{"compound": "tetragonal Al4AgSc5", "space_group": "P4/mmm", "method": "r²SCAN", "density of states at the Fermi level [per eV per atom]": 0.62}
{"compound": "Ba2Pt6BSb", "space_group": "R-3m", "method": "r²SCAN", "E_f [eV atom⁻¹]": -0.70}